Calculated properties

C vacancy near the SiO2 interface on both polar faces of 4H-SiC (model 3), z = 3.2 Å on the 4H-SiC side of interface 2 (C-face (000-1) 4H-SiC against SiO2), bonded to 4 Si atoms by TASK (remark: one site in one model; includes a wider rearrangement of the stack; involves a charge that breaks a bond of the interface's own; the same calculation in HSE06 missed its lab check) => E(+2/0) − E_V in terms of the 4H-SiC valence band edge 0.93 eV
interstitial C atom close to the interface between Al2O3 and 4H-SiC(0001), 0.6 Å from interface 2 on the amorphous Al2O3 side, C face (000-1) of 4H-SiC, q = +2: 1 C + 1 O bonds, q = -4: 1 Al + 1 C + 1 O bonds by HSE (remark: one site in one model; a metastable level; includes a wider rearrangement of the stack; not converged with the cell's size; this method missed its lab check) => E(-1/-2) − E_V in terms of the 4H-SiC valence band edge 1.23 eV, -1/-2 ionization level below the CBM of 4H-SiC 1.90 eV, E_t − E_v (-1/-2), a-Al2O3 3.62 eV, E_CBM(a-Al2O3) − ε(-1/-2) 1.81 eV, E(-3/-4) − E_V in terms of the 4H-SiC valence band edge 1.49 eV, -3/-4 ionization level below the CBM of 4H-SiC 1.65 eV